1. Ga2AuRhSr in P4/nmm, #129, (110) surface, 8.7 Å slab: HSE06 (remark: doubtful: it includes the strain energy of another functional's geometry) γ_surf 1.07 J/m²
2. Ru3W in I4/mmm, #139, (100) surface, 9.5 Å slab: MACE-MPA-0 (machine-learned potential) γ_surf 2.93 J/m²
3. Pd3Ti3Ge2Si in P-62m, #189, (10-10) surface, 5.7 Å slab: SevenNet-l3i5 (machine-learned potential) γ_surf 1.64 J/m²
4. Co3N in P6322, #182, carbon-for-nitrogen substitution, 1 out of 6: HSE06 (remark: doubtful: the cell isn't fully relaxed) DOS within ~0.4 eV of E_F 0.167 states/eV per atom, spin polarisation of the electronic states near the Fermi level -54.39 %, total spin moment m_s of the cell 37.01 μ_B, maximum atom-resolved spin moment 2.343 μ_B
5. InCdAgS3 in Cm, #8: EV93 (remark: doubtful) hole effective mass (harmonic mean over directions) 1.114 m0
6. Hg2Cd2MgS5 in I-4m2, #119, (100) surface, 8.3 Å slab: HISS+SOC CBM depth below vacuum 4.08 eV
7. Hg3S2Se in P3m1, #156, (11-20) surface, 6.3 Å slab: HSEsol+SOC ionization energy 6.01 eV
8. CrMoW2C3N in P1, #1: PET-OMat-S (machine-learned potential) V/N 9.9 Å³/atom